First-principles data

- Fe4ZrSiGe (space group Cmmm, #65): DFT (LDA) near-Fermi-level density of states (DOS, window half-width ≈ 0.4 eV) 0.941 states/eV per atom, spin polarization P close to the Fermi level 1.99 %, max. atomic spin moment ms 1.171 μB
- MnCr2V (space group I4/mmm, #139), Ni_Mn center, 1 in 8: r2SCAN+rVV10 (remark: doubtful: the cells may be in different spin or electronic states, so their differences needn't come from the stated change) near-Fermi-level density of states (DOS, window half-width ≈ 0.4 eV) 0.388 states/eV per atom, spin polarization P close to the Fermi level 13.63 %, total spin magnetic moment of the cell 0.724 μB, max. atomic spin moment ms 2.987 μB
- TiCoInS3 (space group P2_1/m, #11): hybrid DFT (HSE06) (remark: doubtful: the average over energy may be far from the value at the Fermi level itself, and can even change the other way) near-Fermi-level density of states (DOS, window half-width ≈ 0.4 eV) 0.058 states/eV per atom, spin polarization P close to the Fermi level -82.89 %
- ordered Hf1.5Zr0.5C (space group R-3m, #166), Nb_Hf center, 1 in 12: r2SCAN+SOC near-Fermi-level density of states (DOS, window half-width ≈ 0.4 eV) 0.543 states/eV per atom
- 6R-TaS2 (space group R3m), I substituting for S (site 1 of 4), 25% I: HISS near-Fermi-level density of states (DOS, window half-width ≈ 0.4 eV) 0.413 states/eV per atom
- In4CuCa (space group P2_1/m, #11): optB88-vdW near-Fermi-level density of states (DOS, window half-width ≈ 0.4 eV) 0.309 states/eV per atom
- Sc2Te (space group I4/mmm, #139), W_Sc center (5-fold site), 1 in 20: HISS near-Fermi-level density of states (DOS, window half-width ≈ 0.4 eV) 0.628 states/eV per atom
- MoZrN2 (space group Pnma, #62): TM near-Fermi-level density of states (DOS, window half-width ≈ 0.4 eV) 0.306 states/eV per atom
- In4N2PSb (space group Amm2, #38), Te_Sb center, 1 in 4: hybrid DFT (HSE06) near-Fermi-level density of states (DOS, window half-width ≈ 0.4 eV) 0.094 states/eV per atom
- GaFe3Si2 (space group P6/mmm, #191): optB86b-vdW near-Fermi-level density of states (DOS, window half-width ≈ 0.4 eV) 0.647 states/eV per atom, spin polarization P close to the Fermi level -52.71 %, max. atomic spin moment ms 1.434 μB
- C14 Laves phase Co2Ta, Mn_Co center (site 1 of 2), 1 in 24: HISS (remark: doubtful: the cell isn't fully relaxed) near-Fermi-level density of states (DOS, window half-width ≈ 0.4 eV) 0.383 states/eV per atom, spin polarization P close to the Fermi level 16.43 %, total spin magnetic moment of the cell 57.03 μB, max. atomic spin moment ms 3.960 μB
- CSi3 (space group Cmme, #67): BLYP near-Fermi-level density of states (DOS, window half-width ≈ 0.4 eV) 0.135 states/eV per atom